Calculated properties

crystal & symmetry & functional & remark & ΔH_mix relative to Cs₂In₂As₂O (C2/m) and Rb₂In₂As₂O (C2/m) [meV per atom] \\
\hline
In₂RbCsAs₂O & Cm, #8 & DFT-LDA & doubtful: it includes the strain energy of another functional's geometry & 2.480 \\